DFT results

Q: What does DFT-PBEsol give for SiC (P-6m2) (remark: doubtful: it includes the strain energy of another functional's geometry)?
A: The energy relative to the P63mc structure is 1236 meV/atom.